{"compound": "Nb2CN", "space_group": "P-6m2", "system": "Si replacing C, substituted fraction x = 1/8", "method": "r²SCAN+SOC", "electronic DOS in a window of about ±0.4 eV centered on the Fermi energy [states/eV per atom]": 0.391}
{"compound": "Pd5Al3", "space_group": "Pbam", "method": "optB86b-vdW", "electronic DOS in a window of about ±0.4 eV centered on the Fermi energy [states/eV per atom]": 0.335}